Computed values

N on O's site in amorphous In-Ga-Zn oxide (In:Ga:Zn = 2:3:1), at an O site originally bonded to Ga at 1.85 Å, Ga at 2.02 Å, In at 2.09 Å by hybrid DFT (HSE06) (remark: a learned potential made the glass; not checked against measurements, and a related check on crystals missed; one site in one model; includes a lasting rearrangement of the glass) -> ε(-/+) − E_v 2.09 eV
3C-gallium(III) phosphide, substitutional Fe impurity at the Ga site (FeGa) by DD-RSH-CAM (remark: less sure for a partly filled d or f shell; this method missed its lab check) -> ε(-/0) − E_v 0.86 eV, E_c − ε(-/0) 1.45 eV [lab value: GaP (F-43m): defect level above the valence band 0.87 eV (for Fe, deep acceptor, Fe on Ga site, 5E ground state of Fe- (3d6), optical absorption), defect level below the conduction band 0.26 eV (for Fe, acceptor, one of two levels)]
intralayer interstitial B in free-standing monolayer MoTe2 (2H phase) by hybrid DFT (HSE06) (remark: such values missed their lab check) -> ε(0/+) − E_v 0.62 eV, E_c − ε(0/+) 0.95 eV, ε(+1/0) − E_vac -4.60 eV, ε(-/0) − E_v 1.06 eV, E_c − ε(-/0) 0.51 eV, ε(0/-1) − E_vac -4.16 eV
C (Fd-3m), vacancy of C, in its lowest form at each charge by hybrid DFT (HSE06) (remark: the spin is unsure) -> ε(0/+) − E_v 0.76 eV, pressure coefficient of the (+1/0) transition level relative to the valence band maximum 1 meV/GPa, rate of change with pressure of E_C − E_T for the (+1/0) level 4 meV/GPa
Si2ON2 (Cmc21), As on N's site by G₀W₀@r2SCAN + r2SCAN relaxation energies (remark: the host's gap may be too narrow; not converged with the cell's size; not checked against measurements) -> ε(0/+) − E_v 1.25 eV
N_O in a-Ga2O3, mean over sites by hybrid DFT (HSE06) (remark: a learned potential made the glass; not checked against measurements, and a related check on crystals missed) -> ε(-/+) − E_v 1.98 eV
alpha-aluminium oxide, W at an interstitial site (W_{i}) by r2SCAN with HSE06 band edges (remark: a lower state may be missing; spin-orbit coupling matters here, and is left out; less sure for a partly filled d or f shell; an unsure finite-size correction; the host's gap may be too narrow; the guest may have taken a host atom's site) -> ε(5+/6+) − E_v 1.24 eV, E_c − ε(5+/6+) 6.87 eV, ε(4+/5+) − E_v 1.98 eV, E_c − ε(4+/5+) 6.13 eV, ε(3+/4+) − E_v 3.13 eV, E_c − ε(3+/4+) 4.98 eV
2H-molybdenum(IV) sulfide (#194), Si at an interstitial site (Si_{i}) by G₀W₀@r2SCAN + r2SCAN+rVV10 relaxation energies (remark: a lower state may be missing; not converged with the cell's size; not checked against measurements) -> ε(+/2+) − E_v 0.67 eV